First-principles data

Calculations on O-vacancy defect near the interface of an amorphous SiO$_2$ film on amorphous InGaZnO$_4$ (1.2 angstroms inside the InGaZnO$_4$ (amorphous) from interface 2) with TASK (remark: one site in one model; includes a wider rearrangement of the stack; a lower structure may be missing; the same calculation in HSE06 missed its lab check) yield a transition level above valence band of amorphous InGaZnO4 (+2/0) of 1.02 eV.